Calculated properties

When a (10-10) slab of TiSiC₂ in P6₃mc (thickness t = 5.5 Å) is calculated with PBE, the average nearest-neighbor distance is 1.862 angstrom, the extent of the slab's atomic coordinates along the surface normal is 5.075 angstrom and the minimum distance between any two atoms is 1.810 angstrom. When a (11-20) slab of wurtzite indium(III) arsenide (thickness t = 6.6 Å) is calculated with PBE, the average nearest-neighbor distance is 2.656 angstrom, the extent of the slab's atomic coordinates along the surface normal is 4.834 angstrom and the minimum distance between any two atoms is 2.633 angstrom. When the (001) surface of strontianite (SrCO3) in Pnma (8.5 Å film) is calculated with PBE, the average nearest-neighbor distance is 1.542 angstrom, the extent of the slab's atomic coordinates along the surface normal is 7.088 angstrom and the minimum distance between any two atoms is 1.283 angstrom. When the (10-10) surface of Ti2CrN3 in P-3m1 (5.1 Å film) is calculated with PBEsol, the average nearest-neighbor distance is 1.892 angstrom, the extent of the slab's atomic coordinates along the surface normal is 4.129 angstrom and the minimum distance between any two atoms is 1.777 angstrom. We ran LDA on the (11-20) surface of PdZn in R-3m (8.5 Å film) and found that its average nearest-neighbor distance is 2.518 angstrom, its extent of the slab's atomic coordinates along the surface normal is 7.093 angstrom and its minimum distance between any two atoms is 2.487 angstrom. When a (0001) slab of Cu₂Al₃ in P-3m1 (thickness t = 10.0 Å) is calculated with PBEsol, the average nearest-neighbor distance is 2.477 angstrom, the extent of the slab's atomic coordinates along the surface normal is 8.456 angstrom and the minimum distance between any two atoms is 2.457 angstrom. When a sheet of ZrTiSe₄ in P2/m (1-layer) is calculated with PBE+D3(BJ), the average nearest-neighbor distance is 2.592 angstrom, the thickness d from the bottommost to the topmost atom is 3.208 angstrom, the lattice parameter a is 3.625 angstrom and the b lattice parameter is 6.283 angstrom. When a (110) slab of OsRuAl₄ in C2/m (thickness t = 11.8 Å) is calculated with PBEsol, the average nearest-neighbor distance is 2.550 angstrom, the extent of the slab's atomic coordinates along the surface normal is 10.73 angstrom and the minimum distance between any two atoms is 2.509 angstrom.